Relaxed structures from a DFT study of the reaction O-Zr(NMe2)3* + H2O → O-Zr(NMe2)2(OH)* + HNMe2 (co-reactant's ligand exchange; following O-H* + Zr(NMe2)4 → O-Zr(NMe2)3* + HNMe2; the grafted Zr is bonded to two O and one OH of the surface) on amorphous Ta2O5 with 4.7 OH per nm²

They can include metastable forms and reference structures, such as a clean host or a free molecule. Learned potentials proposed many of the starting structures, and made any amorphous part.

A slab (C6H31N3O67Ta24Zr), relaxed in r2SCAN+rVV10 with the first 49 atoms held:
132
Lattice="11.1278 0 0 -0.443 11.4116 0 0 0 27.5" pbc="T T F"
H 3.724 9.519 6
H 2.882 7.387 6.176
O 2.842 9.295 6.318
O 2.924 6.495 6.567
H 0.595 9.244 6.573
H 1.854 0.684 7.546
O 0.745 9.534 7.479
H 6.773 5.905 7.679
O 9.882 7.999 7.74
O 7.698 6.181 7.752
O 4.599 10.291 7.785
O 2.536 0.328 8.125
O 4.84 5.154 8.054
Ta 2.679 9.712 8.248
Ta 3.183 6.081 8.387
O 7.596 0.341 8.471
O 9.711 10.951 8.577
H 5.228 4.593 8.747
O 1.61 5.16 8.701
O 10.525 2.332 8.774
O 10.202 5.142 8.752
Ta 9.133 6.652 8.841
O 3.209 7.957 8.753
Ta 5.841 0.005 9.033
O 1.934 2.64 8.963
Ta 10.502 9.309 9.037
O 4.866 1.625 9.154
Ta 9.224 1.087 9.33
Ta 0.371 3.85 9.551
O 7.918 2.576 9.663
O 1.227 9.525 9.707
Ta 3.028 1.444 9.814
O 8.508 8.423 9.819
O 3.427 10.754 9.916
O -0.254 7.551 10.129
O 3.652 5.793 10.381
O 8.093 5.995 10.474
O 5.946 4.169 10.618
O 5.814 10.594 10.649
Ta 7.89 4.029 10.814
O 9.86 3.814 10.904
O 9.649 0.663 11.041
O 5.704 8.032 10.97
O 10.435 9.963 11.014
O 1.763 1.004 11.234
O 3.557 2.826 11.165
O 1.224 3.877 11.188
Ta 7.494 7.897 11.373
O 2.809 8.551 11.393
Ta 4.334 4.625 11.561
Ta 0.793 8.434 11.557
Ta 4.373 9.512 11.566
Ta 0.191 0.006 12.235
O -0.053 2.044 12.527
O 1.27 6.793 12.468
O 7.709 9.396 12.46
O 3.759 11.111 12.534
O 7.994 3.514 12.597
Ta 1.943 2.71 12.696
O 10.222 8.075 12.712
O 0.992 10.006 12.71
O 5.345 5.596 12.865
Ta 10.013 3.57 13.026
O 2.932 4.561 12.975
O 9.993 5.412 12.962
O 7.696 6.809 12.97
O 4.885 8.937 13.341
O 3.559 2.182 13.619
O 9.644 11.121 13.693
O 1.541 0.872 13.791
O 0.804 3.907 13.856
Ta 1.718 5.792 14.044
Ta 3.369 0.303 14.063
Ta 9.635 6.977 14.061
Ta 8.145 10.139 14.183
O 6.579 11.17 14.197
Ta 6.48 5.962 14.333
O 3.116 7.046 14.329
O 9.446 3.127 14.777
O 0.125 6.623 14.927
O 8.631 8.439 14.915
O 2.76 9.91 14.914
Ta 4.027 8.553 15.003
O 8.295 5.611 15.067
O 6.155 4.336 15.239
O 5.786 7.26 15.423
O 4.62 0.656 15.49
Ta 7.891 3.648 15.802
O 2.28 5.257 15.883
Ta 6.37 0.18 16.049
O 7.191 1.883 15.97
O 5.205 9.63 16.249
O 7.842 10.578 16.189
H 1.703 4.651 16.359
H 3.18 6.807 16.736
H 7.892 9.829 16.825
O 3.642 7.662 16.855
H 4.513 5.009 16.991
H 8.412 6.78 17.111
O 8.172 4.053 17.503
H 9.599 8.034 17.46
Zr 5.605 8.2 17.734
H 6.689 5.545 17.815
C 8.72 7.511 17.858
O 6.322 0.213 17.952
C 4.754 5.006 18.05
N 7.643 8.441 18.173
N 5.884 5.92 18.33
H 3.105 9.651 18.251
H 5.009 3.985 18.353
H 6.78 0.901 18.494
H 3.883 5.339 18.617
H 7.803 2.888 18.669
H 9.045 6.964 18.755
H 8.977 9.962 18.798
C 8.103 9.407 19.168
O 7.529 2.198 19.324
C 3.487 9.694 19.271
N 4.73 8.946 19.4
H 7.321 10.133 19.394
H 3.651 10.748 19.527
H 8.345 1.934 19.755
C 6.269 5.806 19.755
H 2.715 9.287 19.937
H 6.521 4.77 19.998
H 7.132 6.441 19.953
H 8.411 8.907 20.099
H 5.433 6.131 20.375
C 5.234 9.019 20.754
H 6.165 8.463 20.864
H 5.426 10.061 21.047
H 4.505 8.608 21.467

A slab (C6H31N3O67Ta24Zr), relaxed in r2SCAN+rVV10 with the first 49 atoms held:
132
Lattice="11.1278 0 0 -0.443 11.4116 0 0 0 27.5" pbc="T T F"
H 3.724 9.519 6
H 2.882 7.387 6.176
O 2.842 9.295 6.318
O 2.924 6.495 6.567
H 0.595 9.244 6.573
H 1.854 0.684 7.546
O 0.745 9.534 7.479
H 6.773 5.905 7.679
O 9.882 7.999 7.74
O 7.698 6.181 7.752
O 4.599 10.291 7.785
O 2.536 0.328 8.125
O 4.84 5.154 8.054
Ta 2.679 9.712 8.248
Ta 3.183 6.081 8.387
O 7.596 0.341 8.471
O 9.711 10.951 8.577
H 5.228 4.593 8.747
O 1.61 5.16 8.701
O 10.525 2.332 8.774
O 10.202 5.142 8.752
Ta 9.133 6.652 8.841
O 3.209 7.957 8.753
Ta 5.841 0.005 9.033
O 1.934 2.64 8.963
Ta 10.502 9.309 9.037
O 4.866 1.625 9.154
Ta 9.224 1.087 9.33
Ta 0.371 3.85 9.551
O 7.918 2.576 9.663
O 1.227 9.525 9.707
Ta 3.028 1.444 9.814
O 8.508 8.423 9.819
O 3.427 10.754 9.916
O -0.254 7.551 10.129
O 3.652 5.793 10.381
O 8.093 5.995 10.474
O 5.946 4.169 10.618
O 5.814 10.594 10.649
Ta 7.89 4.029 10.814
O 9.86 3.814 10.904
O 9.649 0.663 11.041
O 5.704 8.032 10.97
O 10.435 9.963 11.014
O 1.763 1.004 11.234
O 3.557 2.826 11.165
O 1.224 3.877 11.188
Ta 7.494 7.897 11.373
O 2.809 8.551 11.393
Ta 4.334 4.625 11.561
Ta 0.793 8.435 11.558
Ta 4.375 9.501 11.58
Ta 0.202 0.004 12.229
O -0.057 2.035 12.534
O 1.294 6.807 12.492
O 7.704 9.403 12.453
O 3.788 11.116 12.549
O 7.992 3.515 12.597
Ta 1.937 2.712 12.689
O 10.221 8.072 12.708
O 0.992 9.998 12.712
O 5.33 5.603 12.876
Ta 10.007 3.566 13.035
O 2.923 4.587 12.968
O 9.992 5.415 12.977
O 7.682 6.816 12.975
O 4.821 8.877 13.355
O 3.572 2.225 13.626
O 9.664 11.12 13.687
O 1.579 0.879 13.783
O 0.792 3.899 13.823
Ta 3.424 0.352 14.072
Ta 1.718 5.789 14.058
Ta 9.632 6.982 14.065
Ta 8.153 10.158 14.171
O 6.603 11.212 14.184
Ta 6.467 5.959 14.345
O 3.033 7.028 14.586
O 9.468 3.169 14.799
O 8.616 8.454 14.912
O 0.122 6.641 14.954
O 2.78 9.967 14.955
O 8.292 5.654 15.07
Ta 4.019 8.597 15.08
O 6.178 4.333 15.24
O 4.694 0.699 15.481
O 5.745 7.203 15.49
O 2.137 4.92 15.836
Ta 7.93 3.714 15.86
Ta 6.453 0.247 16.046
H 1.707 4.07 15.972
O 7.253 1.933 16.063
O 5.387 9.629 16.119
O 7.934 10.673 16.165
H 7.992 9.939 16.821
H 4.441 5.256 16.954
O 3.73 7.978 17.012
H 1.781 5.909 17.071
H 8.363 6.83 17.158
H 2.912 7.469 17.313
H 9.644 8.021 17.329
H 0.843 7.09 17.361
O 8.195 4.221 17.514
Zr 5.803 8.208 17.625
O 1.629 6.658 17.715
H 6.705 5.499 17.817
C 8.773 7.582 17.837
O 6.296 0.146 17.942
C 4.71 5.161 18.003
H 4.89 4.106 18.229
N 7.794 8.611 18.182
N 5.923 5.96 18.304
H 3.245 9.871 18.394
H 5.609 10.788 18.496
H 3.883 5.525 18.613
H 9.295 10.035 18.621
H 9.133 7.057 18.732
C 8.406 9.581 19.08
N 5.006 9.14 19.302
H 7.713 10.386 19.32
C 3.657 9.7 19.386
C 6.27 5.829 19.736
H 7.194 6.369 19.94
H 2.984 9.023 19.928
H 3.675 10.657 19.924
H 6.415 4.777 19.992
H 8.738 9.105 20.013
H 5.466 6.243 20.343
H 6.57 8.62 20.626
C 5.595 9.103 20.635
H 5.718 10.115 21.045
H 4.946 8.55 21.327

A slab (C6H31N3O67Ta24Zr), relaxed in r2SCAN+rVV10 with the first 49 atoms held:
132
Lattice="11.1278 0 0 -0.443 11.4116 0 0 0 27.5" pbc="T T F"
H 3.724 9.519 6
H 2.882 7.387 6.176
O 2.842 9.295 6.318
O 2.924 6.495 6.567
H 0.595 9.244 6.573
H 1.854 0.684 7.546
O 0.745 9.534 7.479
H 6.773 5.905 7.679
O 9.882 7.999 7.74
O 7.698 6.181 7.752
O 4.599 10.291 7.785
O 2.536 0.328 8.125
O 4.84 5.154 8.054
Ta 2.679 9.712 8.248
Ta 3.183 6.081 8.387
O 7.596 0.341 8.471
O 9.711 10.951 8.577
H 5.228 4.593 8.747
O 1.61 5.16 8.701
O 10.525 2.332 8.774
O 10.202 5.142 8.752
Ta 9.133 6.652 8.841
O 3.209 7.957 8.753
Ta 5.841 0.005 9.033
O 1.934 2.64 8.963
Ta 10.502 9.309 9.037
O 4.866 1.625 9.154
Ta 9.224 1.087 9.33
Ta 0.371 3.85 9.551
O 7.918 2.576 9.663
O 1.227 9.525 9.707
Ta 3.028 1.444 9.814
O 8.508 8.423 9.819
O 3.427 10.754 9.916
O -0.254 7.551 10.129
O 3.652 5.793 10.381
O 8.093 5.995 10.474
O 5.946 4.169 10.618
O 5.814 10.594 10.649
Ta 7.89 4.029 10.814
O 9.86 3.814 10.904
O 9.649 0.663 11.041
O 5.704 8.032 10.97
O 10.435 9.963 11.014
O 1.763 1.004 11.234
O 3.557 2.826 11.165
O 1.224 3.877 11.188
Ta 7.494 7.897 11.373
O 2.809 8.551 11.393
Ta 4.332 4.622 11.558
Ta 0.791 8.431 11.559
Ta 4.376 9.506 11.567
Ta 0.195 0.005 12.226
O -0.047 2.046 12.539
O 1.264 6.799 12.473
O 7.713 9.401 12.45
O 3.772 11.115 12.538
O 7.997 3.517 12.6
Ta 1.939 2.72 12.697
O 10.209 8.084 12.717
O 0.98 9.997 12.72
O 5.342 5.585 12.868
Ta 10.01 3.571 13.036
O 2.929 4.569 12.972
O 9.996 5.415 12.972
O 7.689 6.797 12.959
O 4.878 8.925 13.341
O 3.573 2.203 13.618
O 9.641 11.137 13.679
O 1.565 0.868 13.807
O 0.808 3.911 13.856
Ta 3.413 0.339 14.068
Ta 1.722 5.799 14.054
Ta 9.632 6.982 14.066
Ta 8.155 10.126 14.184
O 6.576 11.138 14.211
Ta 6.488 5.932 14.327
O 3.119 7.047 14.339
O 9.467 3.129 14.79
O 0.128 6.641 14.929
O 8.55 8.409 14.901
O 2.749 9.927 14.928
Ta 4.02 8.571 15.012
O 8.306 5.609 15.053
O 6.18 4.309 15.232
O 4.672 0.66 15.487
O 5.782 7.2 15.454
H -0.188 10.853 15.603
H 0.774 9.691 15.677
Ta 7.926 3.67 15.843
O 2.259 5.251 15.892
Ta 6.43 0.205 16.063
O 7.226 1.891 16.055
O -0.053 10.014 16.058
O 5.279 9.588 16.19
O 7.901 10.634 16.182
H 1.66 4.674 16.377
H 3.193 6.838 16.748
H 8.014 9.918 16.842
O 3.655 7.692 16.855
H 4.554 4.989 16.988
H 8.362 6.785 17.094
H 9.618 7.994 17.355
O 8.203 4.167 17.499
Zr 5.775 8.105 17.586
C 8.746 7.511 17.813
H 6.755 5.421 17.869
O 6.274 0.112 17.961
C 4.783 4.992 18.051
H 3.196 9.794 18.086
N 7.731 8.502 18.18
N 5.946 5.865 18.33
H 4.996 3.966 18.366
H 5.552 10.73 18.462
H 3.918 5.363 18.602
H 9.087 6.952 18.694
H 9.209 9.916 18.71
C 8.304 9.454 19.126
C 3.515 9.644 19.116
N 4.859 9.071 19.174
H 7.598 10.25 19.36
H 2.784 8.987 19.603
H 3.492 10.614 19.629
C 6.279 5.807 19.77
H 7.166 6.408 19.965
H 6.478 4.775 20.07
H 8.601 8.953 20.059
H 5.444 6.196 20.352
C 5.334 9.056 20.55
H 6.314 8.588 20.627
H 5.412 10.075 20.952
H 4.639 8.504 21.197

A slab (C6H31N3O67Ta24Zr), relaxed in r2SCAN+rVV10 with the first 49 atoms held:
132
Lattice="11.1278 0 0 -0.443 11.4116 0 0 0 27.5" pbc="T T F"
H 3.724 9.519 6
H 2.882 7.387 6.176
O 2.842 9.295 6.318
O 2.924 6.495 6.567
H 0.595 9.244 6.573
H 1.854 0.684 7.546
O 0.745 9.534 7.479
H 6.773 5.905 7.679
O 9.882 7.999 7.74
O 7.698 6.181 7.752
O 4.599 10.292 7.785
O 2.536 0.328 8.125
O 4.84 5.154 8.054
Ta 2.679 9.712 8.248
Ta 3.183 6.081 8.387
O 7.596 0.341 8.471
O 9.711 10.951 8.577
H 5.228 4.592 8.747
O 1.61 5.16 8.701
O 10.525 2.332 8.774
O 10.202 5.142 8.752
Ta 9.133 6.652 8.841
O 3.209 7.957 8.753
Ta 5.841 0.005 9.033
O 1.934 2.64 8.963
Ta 10.502 9.309 9.037
O 4.866 1.625 9.154
Ta 9.224 1.087 9.33
Ta 0.372 3.85 9.551
O 7.918 2.576 9.663
O 1.227 9.526 9.707
Ta 3.028 1.444 9.814
O 8.508 8.423 9.819
O 3.427 10.754 9.916
O -0.254 7.551 10.128
O 3.652 5.792 10.381
O 8.093 5.994 10.474
O 5.946 4.169 10.618
O 5.814 10.594 10.649
Ta 7.89 4.029 10.814
O 9.86 3.814 10.904
O 9.649 0.663 11.041
O 5.704 8.032 10.97
O 10.435 9.963 11.014
O 1.763 1.004 11.234
O 3.557 2.826 11.165
O 1.224 3.877 11.188
Ta 7.494 7.897 11.373
O 2.809 8.551 11.393
Ta 4.322 4.613 11.558
Ta 0.794 8.413 11.572
Ta 4.363 9.518 11.552
Ta 0.223 0.006 12.205
O -0.069 2.043 12.543
O 1.307 6.82 12.527
O 7.706 9.404 12.457
O 3.766 11.145 12.512
O 7.983 3.504 12.596
Ta 1.921 2.739 12.707
O 10.222 8.068 12.716
O 1.008 10.002 12.701
O 5.347 5.546 12.882
O 2.91 4.608 12.969
O 9.96 5.405 12.977
O 7.688 6.816 12.985
Ta 9.986 3.559 13.053
O 4.833 8.95 13.33
O 3.547 2.242 13.628
O 9.711 11.1 13.692
O 1.564 0.881 13.778
O 0.776 3.914 13.851
Ta 3.397 0.345 14.044
Ta 1.736 5.795 14.129
Ta 9.632 6.97 14.07
O 6.671 11.305 14.116
Ta 8.206 10.153 14.16
Ta 6.469 5.943 14.34
O 3.004 7.115 14.637
O 9.418 3.164 14.818
O 8.651 8.469 14.916
O 0.11 6.601 14.955
O 2.84 10.009 14.953
O 8.303 5.669 15.134
Ta 4.094 8.607 15.051
O 6.183 4.36 15.339
O 5.685 7.242 15.325
O 4.717 0.763 15.422
O 2.255 4.998 15.849
Ta 6.469 0.284 15.89
Ta 7.936 3.754 15.932
H 1.845 4.171 16.114
O 5.4 9.734 16.055
O 7.966 10.722 16.114
O 7.233 1.967 16.167
H 7.978 10.04 16.836
H 4.554 5.694 17.079
H 8.304 7.237 17.089
O 3.793 8.209 17.105
H 3.313 7.404 17.323
O 8.237 4.12 17.631
H 9.612 8.303 17.56
H 6.68 6.365 17.859
C 8.669 7.858 17.906
O 5.904 11.275 17.874
Zr 5.607 9.021 18.038
C 4.816 5.655 18.133
N 7.703 8.887 18.259
H 5.143 4.638 18.368
N 5.888 6.625 18.447
H 6.701 0.565 18.471
H 7.663 2.729 18.659
H 3.939 5.884 18.742
H 2.966 10.071 18.697
H 8.911 7.209 18.76
H 9.124 10.325 18.909
O 7.391 1.995 19.257
C 8.261 9.758 19.289
H 7.524 10.484 19.642
C 3.374 10.12 19.71
H 8.16 1.857 19.815
C 6.33 6.412 19.84
N 4.64 9.415 19.79
H 6.686 5.387 19.981
H 3.487 11.18 19.978
H 7.135 7.105 20.083
H 8.605 9.18 20.16
H 2.631 9.678 20.389
H 5.488 6.6 20.505
C 5.218 9.508 21.112
H 6.187 9.007 21.156
H 5.366 10.555 21.418
H 4.567 9.038 21.863

A slab (C6H29N3O66Ta24Zr), relaxed in r2SCAN+rVV10 with the first 49 atoms held:
129
Lattice="11.1278 0 0 -0.443 11.4116 0 0 0 27.5" pbc="T T F"
H 3.724 9.519 6
H 2.882 7.387 6.176
O 2.842 9.295 6.318
O 2.924 6.495 6.567
H 0.595 9.244 6.573
H 1.854 0.684 7.546
O 0.745 9.534 7.479
H 6.773 5.905 7.679
O 9.882 7.999 7.74
O 7.698 6.181 7.752
O 4.599 10.292 7.785
O 2.536 0.328 8.125
O 4.84 5.154 8.054
Ta 2.679 9.712 8.248
Ta 3.183 6.081 8.387
O 7.596 0.341 8.471
O 9.711 10.951 8.577
H 5.228 4.592 8.747
O 1.61 5.16 8.701
O 10.525 2.332 8.774
O 10.202 5.142 8.752
Ta 9.133 6.652 8.841
O 3.209 7.957 8.753
Ta 5.841 0.005 9.033
O 1.934 2.64 8.963
Ta 10.502 9.309 9.037
O 4.866 1.625 9.154
Ta 9.224 1.087 9.33
Ta 0.372 3.85 9.551
O 7.918 2.576 9.663
O 1.227 9.526 9.707
Ta 3.028 1.444 9.814
O 8.508 8.423 9.819
O 3.427 10.754 9.916
O -0.254 7.551 10.128
O 3.652 5.792 10.381
O 8.093 5.994 10.474
O 5.946 4.169 10.618
O 5.814 10.594 10.649
Ta 7.89 4.029 10.814
O 9.86 3.814 10.904
O 9.649 0.663 11.041
O 5.704 8.032 10.97
O 10.435 9.963 11.014
O 1.763 1.004 11.234
O 3.557 2.826 11.165
O 1.224 3.877 11.188
Ta 7.494 7.897 11.373
O 2.809 8.551 11.393
Ta 4.362 9.519 11.548
Ta 4.323 4.612 11.556
Ta 0.79 8.411 11.571
Ta 0.226 0.004 12.206
O 1.302 6.817 12.519
O 7.695 9.41 12.463
O 3.766 11.148 12.512
O -0.07 2.041 12.552
O 7.98 3.5 12.596
Ta 1.919 2.741 12.709
O 10.209 8.059 12.701
O 1.002 9.996 12.705
O 5.349 5.535 12.883
O 2.909 4.607 12.968
O 9.967 5.396 12.974
O 7.682 6.816 12.977
Ta 9.976 3.551 13.067
O 4.848 8.962 13.325
O 3.551 2.246 13.632
O 9.715 11.093 13.697
O 1.573 0.877 13.777
O 0.78 3.911 13.859
Ta 3.409 0.352 14.047
Ta 1.733 5.796 14.12
Ta 9.628 6.962 14.064
O 6.692 11.346 14.141
Ta 8.208 10.152 14.159
Ta 6.472 5.931 14.342
O 3.016 7.116 14.6
O 9.409 3.157 14.827
O 0.109 6.606 14.946
O 8.658 8.47 14.91
Ta 4.099 8.605 15.038
O 2.851 10.012 14.954
O 8.303 5.659 15.101
O 5.7 7.246 15.321
O 4.739 0.766 15.427
O 6.181 4.356 15.355
Ta 6.483 0.28 15.91
O 2.253 5.034 15.858
Ta 7.93 3.747 15.966
O 5.397 9.726 16.065
O 7.958 10.694 16.13
H 1.81 4.233 16.152
O 7.237 1.949 16.293
H 7.972 9.989 16.829
H 4.544 5.618 17.038
H 8.318 7.161 17.054
O 3.791 8.143 17.078
H 3.32 7.32 17.247
H 9.617 8.243 17.519
O 8.27 4.28 17.592
H 6.692 6.247 17.807
C 8.683 7.785 17.868
O 5.862 11.191 17.908
Zr 5.614 8.908 18.012
C 4.816 5.573 18.089
N 7.707 8.801 18.236
H 5.13 4.549 18.314
N 5.905 6.523 18.397
H 6.588 0.404 18.58
H 3.948 5.812 18.707
H 8.936 7.134 18.716
H 2.977 9.925 18.724
H 9.11 10.249 18.905
C 8.262 9.658 19.279
C 3.385 9.94 19.737
H 7.518 10.361 19.663
C 6.358 6.296 19.785
N 4.669 9.266 19.788
H 6.723 5.272 19.905
H 7.162 6.987 20.03
H 8.624 9.065 20.132
H 3.467 10.99 20.054
H 2.654 9.449 20.396
H 5.519 6.471 20.459
H 6.22 8.837 21.144
C 5.238 9.312 21.116
H 5.355 10.347 21.474
H 4.596 8.792 21.842

A slab (C4H24N2O67Ta24Zr), relaxed in r2SCAN+rVV10 with the first 49 atoms held:
122
Lattice="11.1278 0 0 -0.443 11.4116 0 0 0 27.5" pbc="T T F"
H 3.724 9.519 6
H 2.882 7.387 6.176
O 2.842 9.295 6.318
O 2.924 6.495 6.567
H 0.595 9.244 6.573
H 1.854 0.684 7.546
O 0.745 9.534 7.479
H 6.773 5.905 7.679
O 9.882 7.999 7.74
O 7.698 6.181 7.752
O 4.599 10.291 7.785
O 2.536 0.328 8.125
O 4.84 5.154 8.054
Ta 2.679 9.712 8.248
Ta 3.183 6.081 8.387
O 7.596 0.341 8.471
O 9.711 10.951 8.577
H 5.228 4.593 8.747
O 1.61 5.16 8.701
O 10.525 2.332 8.774
O 10.202 5.142 8.752
Ta 9.133 6.652 8.841
O 3.209 7.957 8.753
Ta 5.841 0.005 9.033
O 1.934 2.64 8.963
Ta 10.502 9.309 9.037
O 4.866 1.625 9.154
Ta 9.224 1.087 9.33
Ta 0.371 3.85 9.551
O 7.918 2.576 9.663
O 1.227 9.525 9.707
Ta 3.028 1.444 9.814
O 8.508 8.423 9.819
O 3.427 10.754 9.916
O -0.254 7.551 10.129
O 3.652 5.793 10.381
O 8.093 5.995 10.474
O 5.946 4.169 10.618
O 5.814 10.594 10.649
Ta 7.89 4.029 10.814
O 9.86 3.814 10.904
O 9.649 0.663 11.041
O 5.704 8.032 10.97
O 10.435 9.963 11.014
O 1.763 1.004 11.234
O 3.557 2.826 11.165
O 1.224 3.877 11.188
Ta 7.494 7.897 11.373
O 2.809 8.551 11.393
Ta 4.333 4.62 11.557
Ta 0.79 8.43 11.561
Ta 4.367 9.519 11.56
Ta 0.2 0.006 12.227
O -0.057 2.044 12.531
O 1.27 6.794 12.472
O 7.715 9.389 12.477
O 3.756 11.128 12.526
O 7.99 3.513 12.598
Ta 1.936 2.72 12.699
O 10.217 8.076 12.719
O 0.992 10.004 12.708
O 5.355 5.569 12.867
Ta 10.005 3.56 13.04
O 2.932 4.571 12.973
O 9.99 5.406 12.956
O 7.697 6.81 12.972
O 4.874 8.965 13.338
O 3.559 2.203 13.624
O 9.658 11.114 13.692
O 1.548 0.878 13.786
O 0.804 3.911 13.857
Ta 3.379 0.325 14.06
Ta 1.731 5.796 14.051
Ta 9.641 6.956 14.059
Ta 8.175 10.127 14.193
O 6.603 11.163 14.206
Ta 6.48 5.948 14.335
O 3.102 7.076 14.342
O 9.449 3.13 14.788
O 0.128 6.604 14.927
O 2.751 9.939 14.914
O 8.669 8.436 14.962
Ta 4.022 8.588 14.998
O 8.301 5.631 15.077
O 6.156 4.362 15.3
O 5.76 7.273 15.368
O 4.639 0.67 15.485
Ta 7.904 3.663 15.846
O 2.296 5.262 15.888
Ta 6.388 0.185 16.025
O 7.18 1.89 16.001
O 5.212 9.642 16.233
O 7.9 10.65 16.178
H 1.708 4.68 16.38
H 3.22 6.814 16.738
H 8.183 7.985 16.819
O 3.672 7.672 16.878
H 8.027 9.99 16.883
H 4.425 4.913 17.156
O 8.212 4.077 17.515
O 7.617 8.227 17.57
H 6.67 5.465 17.725
Zr 5.656 8.11 17.65
O 6.397 0.144 17.965
C 4.763 4.961 18.188
N 5.925 5.865 18.304
H 6.98 0.744 18.438
H 5.031 3.953 18.518
H 3.954 5.336 18.817
H 3.071 8.979 19.047
N 5.13 8.869 19.445
C 6.483 5.826 19.674
H 7.358 6.473 19.725
C 3.791 9.301 19.8
H 6.789 4.807 19.924
H 3.748 10.396 19.871
H 7.122 9.022 20.107
H 5.73 6.176 20.379
C 6.113 9.295 20.423
H 6.082 10.384 20.551
H 3.485 8.888 20.771
H 5.924 8.835 21.403

A slab (C4H24N2O67Ta24Zr), relaxed in r2SCAN+rVV10 with the first 49 atoms held:
122
Lattice="11.1278 0 0 -0.443 11.4116 0 0 0 27.5" pbc="T T F"
H 3.724 9.519 6
H 2.882 7.387 6.176
O 2.842 9.295 6.318
O 2.924 6.495 6.567
H 0.595 9.244 6.573
H 1.854 0.684 7.546
O 0.745 9.534 7.479
H 6.773 5.905 7.679
O 9.882 7.999 7.74
O 7.698 6.181 7.752
O 4.599 10.291 7.785
O 2.536 0.328 8.125
O 4.84 5.154 8.054
Ta 2.679 9.712 8.248
Ta 3.183 6.081 8.387
O 7.596 0.341 8.471
O 9.711 10.951 8.577
H 5.228 4.593 8.747
O 1.61 5.16 8.701
O 10.525 2.332 8.774
O 10.202 5.142 8.752
Ta 9.133 6.652 8.841
O 3.209 7.957 8.753
Ta 5.841 0.005 9.033
O 1.934 2.64 8.963
Ta 10.502 9.309 9.037
O 4.866 1.625 9.154
Ta 9.224 1.087 9.33
Ta 0.371 3.85 9.551
O 7.918 2.576 9.663
O 1.227 9.525 9.707
Ta 3.028 1.444 9.814
O 8.508 8.423 9.819
O 3.427 10.754 9.916
O -0.254 7.551 10.129
O 3.652 5.793 10.381
O 8.093 5.995 10.474
O 5.946 4.169 10.618
O 5.814 10.594 10.649
Ta 7.89 4.029 10.814
O 9.86 3.814 10.904
O 9.649 0.663 11.041
O 5.704 8.032 10.97
O 10.435 9.963 11.014
O 1.763 1.004 11.234
O 3.557 2.826 11.165
O 1.224 3.877 11.188
Ta 7.494 7.897 11.373
O 2.809 8.551 11.393
Ta 4.33 4.619 11.556
Ta 0.791 8.432 11.557
Ta 4.374 9.509 11.569
Ta 0.201 0.003 12.231
O -0.052 2.044 12.539
O 1.264 6.799 12.47
O 7.703 9.399 12.462
O 3.774 11.127 12.534
O 7.995 3.518 12.6
Ta 1.938 2.721 12.699
O 10.204 8.077 12.704
O 0.985 9.997 12.715
O 5.344 5.575 12.869
Ta 10.01 3.567 13.037
O 2.927 4.577 12.969
O 9.991 5.412 12.963
O 7.682 6.805 12.971
O 4.87 8.929 13.343
O 3.579 2.223 13.626
O 9.655 11.115 13.69
O 1.578 0.883 13.784
O 0.806 3.914 13.853
Ta 3.42 0.355 14.064
Ta 1.728 5.804 14.052
Ta 9.633 6.977 14.056
Ta 8.153 10.14 14.182
O 6.597 11.186 14.22
Ta 6.49 5.908 14.328
O 3.113 7.061 14.344
O 9.466 3.128 14.793
O 0.123 6.636 14.924
O 8.61 8.437 14.921
O 2.752 9.961 14.93
Ta 3.994 8.6 15.014
O 8.306 5.611 15.057
O 6.194 4.28 15.223
O 4.692 0.674 15.483
O 5.779 7.163 15.474
Ta 7.938 3.664 15.861
O 2.272 5.248 15.885
Ta 6.434 0.207 16.077
O 7.248 1.887 16.12
O 5.32 9.578 16.133
O 7.907 10.628 16.197
H 1.694 4.642 16.359
H 3.197 6.867 16.75
O 3.648 7.726 16.867
H 8.002 9.905 16.854
H 4.598 4.948 17.007
H 8.579 6.827 17.061
O 8.221 4.195 17.505
Zr 5.827 8.065 17.505
H 9.737 8.098 17.466
C 8.862 7.546 17.83
H 6.797 5.408 17.919
O 6.219 0.068 17.967
C 4.818 4.985 18.072
N 7.757 8.443 18.159
N 5.972 5.873 18.334
H 5.031 3.972 18.424
H 5.427 10.754 18.507
H 3.945 5.37 18.601
H 9.17 6.973 18.715
H 8.974 9.958 19.003
O 4.955 8.932 19.05
H 3.999 9.01 19.118
C 8.126 9.314 19.271
H 7.294 9.954 19.559
C 6.262 5.914 19.786
H 7.155 6.511 19.963
H 8.43 8.72 20.143
H 6.428 4.902 20.165
H 5.424 6.368 20.312
